First-principles data

r²SCAN run on monoclinic Al8CoPtNi2 (C2/m) (remark: doubtful: the cell and its end members may not have kept one structure) finished: mixing energy relative to Al4PtNi and Al4CoNi in the Cmmm structure = 26.23 meV atom⁻¹